* Sc2InAlN4 [P4/mmm], on the lattice of Sc2GaAlN4: PBEsol theoretical E_g^dir 0.633 eV
* Na3TaNb2O9 [Amm2, No. 38]: PBEsol theoretical E_g^dir 2.520 eV
* ZrSi3O8 [P-4m2]: PBE0@PBE theoretical E_g^dir 7.177 eV
* Mg6CdZnSe8 [Cmmm, No. 65], under biaxial strain of -1% in the (100) plane: HSE06@PBE theoretical E_g^dir 1.225 eV